| formula | space group | case | method | remark | result |
|---|---|---|---|---|---|
| orthorhombic bismuth manganite | - | - | r2SCAN | - | flatness of the crystal's equilibrium form 1.083; Wulff-averaged surface energy 0.76 J/m2; 5 nm particle formation energy -1.591 eV/atom; sphericity of the equilibrium crystal shape 0.94 |
| InSc₂Te | P6₃/mmc, no. 194 | - | r2SCAN | - | compression modulus 62 GPa |
| tricalcium aluminate | R3̄, no. 148 | - | DD-r2SCANH | - | calculated E_gap 6.7 eV |
| NiMn₃ | P4̄m2, no. 115 | - | r2SCAN | - | E_form -0.1 eV/atom |
| ThPr (011̄5) surface | R3̄m, no. 166 | - | r2SCAN | - | work function Φ 3.2 eV |
| Ti₃ZrN | Pm3̄m, no. 221 | - | r2SCAN | - | theoretical density 5.43 g/cm^3; formation energy with respect to competing phases 137 meV/atom; cohesion energy 5.66 eV/atom; density of states at the Fermi level 0.85 per eV per atom |
| Bi₈Al₇CrB₁₆O₄₈ | P1, no. 1 | - | r2SCAN | the magnetic order is undecided | total magnetic moment per atom 0.0 μB per atom |
| Zn₃Co₂Hf₃ | Cmcm, no. 63 | - | r2SCAN | - | total magnetic moment per atom 0.0 μB per atom |
| MoAs₂Te₂O₁₀ | C2/c, no. 15 | - | HSE06 | - | calculated E_g (direct) 3.75 eV |
| ScZr2N2 | R-3m | - | r2SCAN | - | theoretical density 5.93 g/cm^3; formation energy with respect to competing phases 57 meV/atom; cohesion energy 6.65 eV/atom; density of states at the Fermi level 0.46 per eV per atom |
| VW4Mo4 | Fmmm | (131) surface | r2SCAN | - | work function Φ 4.3 eV |
| Al₂Y₆SiS₁₄ | P3, no. 143 | - | HSE06 | - | calculated E_gap 3.4 eV |